hybrid DFT (HSE06) run on monoclinic HfO2 (P21/c, monoclinic), Ti–Li defect pair (Ti_Hf–Li_i), total spin moment of 1 μB in the +2 charge state and 0 μB in the +1 charge state (remark: the same atoms are lower as another defect; the host also self-traps holes; such barriers missed their lab check, and real ones can be far lower) finished: classical capture barrier from the configuration-coordinate curves (hole capture at charge +1) = 0.17 eV